Simulation summary

According to r2SCAN meta-GGA, MgV2Pd8 in No. 12 has a shortest V–Pd bond length of 2.64 angstrom and a shortest Mg–Pd bond length of 2.71 angstrom.
At the r2SCAN+rVV10 shifted to the HSE06 gap level, RaSiAs2 in No. 122 shows a n(0) of 3.15, an ion-clamped dielectric constant of 9.92, a refractive index n (λ = 589 nm) of 3.75, a long-wavelength birefringence of 0.373, a birefringence at 589 nm of 0.466 and a direct absorption edge (α = 1 μm⁻¹) of 1.96 eV.
At the HSE06 hybrid DFT level, Na2Ba2UO2S4 in No. 2 shows a theoretical direct gap Eg^dir of 2.63 eV, a theoretical band gap including spin-orbit coupling of 2.39 eV and a theoretical min. direct gap (incl. SOC) of 2.39 eV.
At the r2SCAN meta-GGA level, Fe2RhCu in No. 139 shows a plasma energy ħω_p of 6.05 eV, a root-mean-square Fermi velocity of 5.68 ×10⁵ m/s, a product of electrical resistivity ρ and carrier mean free path λ of 9.06 ×10⁻¹⁶ Ω m², a minimum unscreened plasma frequency of 5.97 eV, a maximum plasma frequency of 6.10 eV and a product of resistivity and electron mean free path along the most favourable axis of 8.66 ×10⁻¹⁶ Ω m².
At the r2SCAN meta-GGA level, GdMnGe in Pnma shows a gadolinium electric field gradient (Vzz) of 5.47 ×10²¹ V/m², a Gd quadrupolar asymmetry parameter ηQ of 0.32, a magnitude of the Gd quadrupole coupling constant of 168 MHz, a position of the highest-frequency peak in the gadolinium NQR spectrum of 85.5 MHz, a manganese electric field gradient (Vzz) of -1.87 ×10²¹ V/m² and a Mn quadrupolar asymmetry parameter ηQ of 0.73.
At the r2SCAN+rVV10 level, C9H15GdO12 in Cc shows a gadolinium site moment of 6.89 μ_B.
At the r2SCAN meta-GGA level, LaNi2Cu9 in I41/amd shows an ε2^inter(0.5 eV) of 102, an ε2^inter(0.75 eV) of 51, an ε2^inter(1 eV) of 33, an ε2^inter(1.25 eV) of 28, an ε2^inter(1.5 eV) of 27 and an ε2^inter(2 eV) of 19.
At the r2SCAN meta-GGA level, Y3Sc3NiTe2 in No. 189 shows a product of resistivity and electron mean free path along the least favourable axis of 43.4 ×10⁻¹⁶ Ω m² and a spin polarization of the current of 33 %.
According to r2SCAN meta-GGA, Li3IrO4 in No. 12 has a Curie–Weiss temperature of -68 K.
According to r2SCAN meta-GGA, KMoO2F3 in No. 74 has an effective electron mass in the a direction of 3.2 m_e, a me*[010] of 3.8 m_e and a me*[001] of 9.9 m_e.
According to r2SCAN meta-GGA, La3AgIn2 in P-3m1 has a silver site moment of 0.03 μ_B.
At the r2SCAN+rVV10 level, KPbAs in No. 186 shows an average Bader volume per K atom of 22.8 Å³, an average Bader volume per Pb atom of 38.5 Å³ and an average Bader volume per As atom of 36.0 Å³.
According to r2SCAN meta-GGA, Sr2Pt6BSb in No. 166 has a shortest Pt–B bond length of 2.11 angstrom, a shortest Pt–Sb bond length of 2.65 angstrom and a shortest Sr–Pt bond length of 3.14 angstrom.
At the r2SCAN+rVV10 level, C3HClS3 in P21/c shows a B0 of 12 GPa.
At the r2SCAN meta-GGA level, KZn4Sb3O12 in No. 146 shows a hole effective mass in the ab plane of 6.9 m_e and a mh* along c of 15 m_e.
According to r2SCAN+rVV10, BiNb3Te3 in No. 176 has a reflectance dip wavelength of 450 nm and a reflectance at the dip minimum of 39 %.
At the r2SCAN+rVV10 level, Bi2WO4(TeO3)2 in No. 15 shows a conduction-band effective mass of 1.30 m_e.
According to r2SCAN+rVV10, La2Se3 in No. 167 has a conduction-band effective mass of 1.40 m_e.
At the r2SCAN meta-GGA level, SmMg2Cu9 in No. 194 shows a G-modulus of 46.3 GPa, a Young's modulus (Y) of 122 GPa, a Poisson ratio (ν) of 0.32, a mass per unit volume of 7.42 g/cm^3, an incompressibility K of 111 GPa and an elastic anisotropy index Aᵁ of 0.03.
At the r2SCAN meta-GGA level, KCd(CO3)F in No. 188 shows an energy offset between the first and second valence bands of 0.00 eV.
According to r2SCAN+rVV10, C10H18O4Sn2 in P-1 has an energy above the ground-state hull of 236 meV/atom, a cohesive energy Ec of 4.32 eV per atom, a mass per unit volume of 2.15 g/cm^3 and a DFT+SOC formation energy of -0.279 eV per atom.
At the r2SCAN meta-GGA level, Sr2Zn3In4Al in P-4m2 shows a shortest Zn–In bond length of 2.65 angstrom, a shortest In–Al bond length of 2.77 angstrom and a shortest Sr–Zn bond length of 3.44 angstrom.
According to r2SCAN meta-GGA, CePaN2Te in No. 107 has an E_f of -1.9 eV per atom.
At the r2SCAN meta-GGA level, BaAcTcN4 in No. 11 shows an effective mass of electrons at an angle of 3° to the crystallographic c axis of 0.82 m_e, a me*[010] of 0.85 m_e and an effective mass of conduction electrons along a direction inclined 3° to the reciprocal lattice vector a* of 4.5 m_e.